Compound, Symmetry, Case, Theory, Formation energy per atom [eV per atom], expt.
germanium monosulfide, #186, -, optB86b-vdW, -0.31, "GeS (orthorhombic, Pnma): formation enthalpy -69 kJ/mol, or -0.358 eV/atom"
Ga4SeS3, R3m, -, r²SCAN, -0.75, -
TlSe-type thallium indium ditelluride, -, -, HSE06, -0.47, -
ZnGa2SnAs2P2, #5, -, r2SCAN+rVV10, -0.35, -
Ra3(AsO4)2, P-3m1, -, r²SCAN, -2.40, -
WRe5Ga6Si6, #25, -, r²SCAN, -0.25, -
Ni5Be4Si2, #71, -, r²SCAN, -0.44, -
KSr7V4O16TeI, #8, -, r²SCAN, -2.89, -
Al2SbAsO8, #3, -, r2SCAN+rVV10, -2.28, -
Be4TeS3, #26, -, HSE06, -0.95, -
MnU2O6, #71, -, HSE06, -3.17, -
SnSiO3, #14, -, HSE06, -2.21, -
TlScO2(OH)2, #6, -, r2SCAN+rVV10, -1.83, -
manganese dioxide, #205, -, r²SCAN, -1.84, MnO2 (Braunstein): formation enthalpy -520 kJ/mol (298 K)
MnFe2B3, #63, -, r²SCAN, -0.33, -
Fe4CoSb2Te2, Cm, -, r²SCAN, 0.01, -
Pd6BiAs2, #189, -, r²SCAN, -0.25, -
GaAsO4, I-4, -, HSE06, -1.58, GaAsO4 (P3121): formation enthalpy -240.6 kcal/mol (298 K)
CuMg6Ni11O18, #1, -, r2SCAN+U, -1.81, -
NaLa2Zr2Ta3S10, Amm2, -, r²SCAN, -1.71, -
Ca2NiSi3, Fmmm, -, PBEsol, -0.60, -
TaMoBC, #63, -, r²SCAN, -0.66, -
X1-Tb2SiO5, -, -, HSE06, -3.49, -
BiZn23GaCr7N32, #8, -, r²SCAN, -0.21, -
CsLa2Ti6Bi10, #69, -, r2SCAN+rVV10, -0.56, -
Sr2Pd3H9, #123, -, r²SCAN, -0.38, -
Bi2BeTaVO9, #8, -, r2SCAN+rVV10, -2.30, -
BaPb8V6O24, P-3m1, -, r²SCAN, -2.19, -
ZnBe2Te3, Cc, -, r2SCANh, -0.53, -
BaPtSb, #109, -, r²SCAN, -1.09, -
LiLu32O45N, #1, NM calculation, r²SCAN, -3.68, -
Cu8MgCd15In7BS32, #1, -, r2SCANh, -0.75, -